- Mo(111) with subsurface interstitial F, 1.9 F nm⁻², minimum-energy subsurface site no deeper than 2.15 Å: rev-vdW-DF2 largest atomic displacement in the host lattice 1.14 angstrom, energy cost of distorting the host lattice 2.23 eV
- the transition state for diffusion of N into the stepped Ru(10-15) surface, the most weakly bound atom of an adsorbed layer of 4.9 N atoms/nm² (5 per cell), with the others left on the surface, between its most stable site on the surface and that up to 2.15 Å deep: rev-vdW-DF2 max. host atom displacement (combined effect of all N in the cell) 0.88 angstrom, total host strain energy E_strain from all N atoms in the cell 2.38 eV